Simulation summary

According to HSE06, Pt$_{2}$Pd$_{2}$Ni$_{2}$AlGa (Pmmm, #47) ((1,1) superlattice) has a net magnetization of 0.23 μB/atom.
According to LDA, B2 MnRh has a net magnetization of 1.99 μB/atom.